Calculated properties

1. Al₂O₃ on the As-terminated (001) face of In₀.₅Ga₀.₅As, As dangling bond (backed by one Al, one Ga and one In) (charge +1; 1.1 Å into the In0.5Ga0.5As from the interface; nearest its centre are As at 0.0 Å, Al at 2.5 Å and Ga at 2.5 Å) in a stack: PBEsol on HSE06 geometries (remark: atoms' shifts narrowly missed their lab check; one small model of the interface; the alloy is an ordered stand-in) defect-induced Ga 2p core-level binding-energy shift without final-state effects, for an individual atom 4.1 Å from the defect centre 0.30 eV, defect-induced In 3d core-level binding-energy shift without final-state effects, for an individual atom 4.2 Å from the defect centre 0.24 eV, defect-induced As 3d core-level binding-energy shift without final-state effects, for an individual atom 4.2 Å from the defect centre 0.15 eV, defect-induced Al 2p core-level binding-energy shift without final-state effects, for an individual atom 4.2 Å from the defect centre 0.10 eV
2. a-SiO₂-coated a-InGaZnO₄, W on Ga's site with added H (charge +3; spin moment 1 μB; 6.8 Å into the amorphous InGaZnO4 from the interface; nearest its centre are O at 1.1 Å, H at 1.5 Å and W at 1.5 Å) in a stack: PBEsol on HSE06 geometries (remark: atoms' shifts narrowly missed their lab check; one small model of the interface; includes a wider rearrangement of the stack; an unsure alignment) defect-induced Ga 2p core-level binding-energy shift without final-state effects, for an individual atom 2.7 Å from the defect centre 0.79 eV, defect-induced In 3d core-level binding-energy shift without final-state effects, for an individual atom 2.8 Å from the defect centre 0.91 eV, defect-induced O 1s core-level binding-energy shift without final-state effects, for an individual atom 3.0 Å from the defect centre 0.49 eV, defect-induced O 1s core-level binding-energy shift without final-state effects, for an individual atom 3.2 Å from the defect centre 1.16 eV, defect-induced O 1s core-level binding-energy shift without final-state effects, for an individual atom 3.3 Å from the defect centre 1.47 eV, defect-induced Zn 2p core-level binding-energy shift without final-state effects, for an individual atom 3.3 Å from the defect centre 0.37 eV
3. a-Al₂O₃/β-Ga₂O₃(2̄01), O vacancy (charge +2; 3.1 Å into the β-Ga2O3 from the interface; nearest its centre are O at 2.1 Å, Ga at 2.2 Å and Ga at 2.2 Å) in a stack: PBEsol on HSE06 geometries (remark: atoms' shifts narrowly missed their lab check; one small model of the interface; the glass has partly ordered) defect-induced Ga 2p core-level binding-energy shift without final-state effects, for an individual atom 3.3 Å from the defect centre 0.56 eV, defect-induced chemical shift of the gallium 2p binding energy (initial state, one atom, lower-valued of 2 environments at 3.4 Å from the defect centre) 0.53 eV, defect-induced chemical shift of the gallium 2p binding energy (initial state, one atom, higher-valued of 2 environments at 3.4 Å from the defect centre) 0.62 eV
4. SiO₂/GaN system (polar GaN orientations), Ga dangling bond (backed by three N) with added F (charge 0; at the interface at the Ga face (0001) of GaN; nearest its centre are F at 0.9 Å, Ga at 0.9 Å and N at 2.3 Å) in a stack: PBEsol on HSE06 geometries (remark: atoms' shifts narrowly missed their lab check; one small model of the interface) defect-induced Ga 2p core-level binding-energy shift without final-state effects, for an individual atom 3.9 Å from the defect centre 0.07 eV, defect-induced N 1s core-level binding-energy shift without final-state effects, for an individual atom 4.0 Å from the defect centre 0.07 eV